Computed values

Q: What does GGA-PBEsol give for the Mg-La-Y compound MgLa2Y in P4mm, No. 99 (+1.6% biaxial strain in the (001) plane)?
A: The density of states within about 0.2 eV of the Fermi level is 1.266 states/eV per atom, the mean Fermi velocity is 2.830 10⁵ m/s, the energy relative to the unstrained cell is 1.213 meV/atom and the mean in-plane stress, positive in tension is 0.445 GPa.

Q: What does GGA-PBEsol give for Zr2NiSi2 (zirconium nickel silicide) in Immm, No. 71?
A: The density of states within about 0.2 eV of the Fermi level is 0.688 states/eV per atom, the shear modulus (Hill average) is 108.0 GPa, the Young's modulus (Hill average) is 266.2 GPa, the Poisson's ratio (Hill average) is 0.233, the longitudinal speed of sound in a polycrystal is 7.008 km/s and the transverse speed of sound in a polycrystal is 4.137 km/s.